- Au2Cu2In3Sn [Pmm2], +1% (001) biaxial strain: DFT-r2SCAN cell volume per atom 19.7 Å3/atom
- Pb4SnTe5 [I4/mmm]: DFT-PBEsol cell volume per atom 33.0 Å3/atom